Simulation summary

## trigonal CuI (#156), free-standing 2D crystal, 3 layers thick
PBE+D3(BJ)+SOC results
average electron effective mass: 0.31 m0